DFT results

## YPtGe [#62], (101) surface plane, outermost layer Y2PtGe, subsurface Pt
r²SCAN results
workfunction: 3.15 eV

## Nb2Cr2C3 [#12], (100) surface plane, outermost layer half a plane of C, subsurface Nb
r²SCAN results
workfunction: 4.85 eV

## HoCuPb [#186], (10-12) surface plane, outermost layer Cu, subsurface Pb
r²SCAN results
workfunction: 3.75 eV

## Nd2CdGe2 [#127], (100) surface plane, outermost layer Ge, subsurface Nd
r²SCAN results
workfunction: 3.57 eV

## HoAgSn [#186], (10-12) surface plane, outermost layer Ag, subsurface Sn and 2 Ho
r²SCAN results
workfunction: 3.86 eV

## Y3ZnN [#221], (210) surface plane, outermost layer YZn, subsurface Y2N
r²SCAN results
workfunction: 3.05 eV

## Cu2AlS3 [Imm2], (011) surface, ending in half a plane of Cu over S and Cu
r²SCAN results
workfunction: 5.42 eV

## hexagonal WC, (10-10) surface plane, outermost layer W, subsurface C
r²SCAN results
workfunction: 5.35 eV
expt.: WC (P-6m2): work function = 4.3 eV

## Dy2CoGe2 [#12], (001) surface plane, outermost layer Dy, subsurface Ge
r²SCAN results
workfunction: 3.28 eV

## Sc4TeS2 [#63], (130) surface plane, outermost layer Te, subsurface Sc
r²SCAN results
workfunction: 3.05 eV

## Ba6NiPd [#163], (0001) surface plane, outermost layer Pd, subsurface 3 Ba
r²SCAN results
workfunction: 3.08 eV

## Y2Mn2B2C [#12], (100) surface plane, outermost layer Y, subsurface C
r²SCAN results
workfunction: 3.02 eV

## MgInCr4Se8 [F-43m], (111) surface, ending in Mg over 3 Se
r²SCAN results
workfunction: 5.90 eV

## BaMgInAl2 [#44], (001) surface plane, outermost layer In, subsurface MgAl
r²SCAN results
workfunction: 4.22 eV

## Zr6Ru7Al16 [#225], (110) surface plane, outermost layer half a plane of Al, subsurface 2 Zr
r²SCAN results
workfunction: 4.26 eV

## Ca2NiAl3 [#194], (10-10) surface plane, outermost layer Ca2Al, subsurface 2 Al
r²SCAN results
workfunction: 2.96 eV